Within B2GP-PLYP-D3(BJ)//ωB97X-D3(BJ), the gas-phase dissociative electron attachment e⁻ + SiH2(nPr) → SiH2⁻ + nPr (remark: not checked against measurements) is found to have a 0 K thermochemical threshold energy of 1.61 eV. the gas-phase dissociative ionization e⁻ + SiCl(OMe) → SiCl + OCH3⁺ (rearranged) + 2 e⁻ was studied in CCSD(T)//ωB97X-D3(BJ) (remark: not checked against measurements), where its 0 K thermochemical threshold energy equals 11.98 eV. electron-impact ion-pair formation from gas-phase SiH<sub>3</sub>(OH) giving SiH<sub>2</sub>(OH)⁺ and H⁻ was studied in ωB97M-V//ωB97X-D3(BJ) (remark: not checked against measurements), where its 0 K thermochemical threshold energy equals 10.36 eV. dissociative electron attachment to gas-phase AsFCl yielding Cl⁻ and AsF was studied in r2SCAN-D4//ωB97X-D3(BJ) (remark: not checked against measurements), where its 0 K thermochemical threshold energy equals -0.17 eV. the gas-phase dissociative ionization e⁻ + SnH2(vinyl) → SnH2 + C2H3⁺ + 2 e⁻ was studied in r2SCAN-D4//ωB97X-D3(BJ) (remark: not checked against measurements), where its 0 K thermochemical threshold energy equals 10.80 eV. Within B2GP-PLYP-D3(BJ)//ωB97X-D3(BJ), the gas-phase dissociative ionization e⁻ + SnMe3(Me-amd) → SnMe3⁺ + Me-amd + 2 e⁻ (Me-amd: N,N'-dimethylacetamidinato) (remark: not checked against measurements) is found to have a 0 K thermochemical threshold energy of 9.58 eV. Within B2GP-PLYP-D3(BJ)//ωB97X-D3(BJ), the gas-phase dissociative ionization e⁻ + Ru(CO)4(CNMe) → Ru(CO)3(CNMe)⁺ + CO + 2 e⁻ (CNMe: methyl isocyanide) (remark: not checked against measurements) is found to have a 0 K thermochemical threshold energy of 8.42 eV. Within PBE0-D3(BJ)//ωB97X-D3(BJ), the gas-phase dissociative ionization e⁻ + LaCp → La + Cp⁺ + 2 e⁻ (remark: not checked against measurements; a ground state's spin is unsure; an atom's spin-orbit lowering may be too small) is found to have a 0 K thermochemical threshold energy of 12.34 eV.